First-principles data

compound; symmetry; functional; remark; result
Al4CuMnTi2; #123; DFT (PBEsol); -; "largest atomic moment 2.41 μB; magnetisation 0.00 T; size of the spin polarisation at Fermi level 0.00 %; lead of parallel spins over the best other order -31 meV per magnetic atom"
Al2NTi6; #139; DFT (r2SCAN); the magnetic order is undecided; net moment 0.08 μB per atom
ZnSc2CrO6; C2/c; r2SCAN+U; -; energy of formation -2.73 eV per atom
ScW2N5; P-3; DFT (r2SCAN); -; volume 15.1 Å³ per atom
CHf2Ta; #2; DFT (r2SCAN); -; net moment 0.00 μB per atom
CoMgMo; #62; DFT (r2SCAN); -; net moment 0.00 μB per atom
Ag3O3Sc; #11; r2SCAN+rVV10; -; net moment 0.00 μB per atom
CP2Sr2Y2; #129; DFT (r2SCAN); the magnetic order is undecided; "largest atomic moment 0.04 μB; magnetisation 0.02 T; size of the spin polarisation at Fermi level 30 %"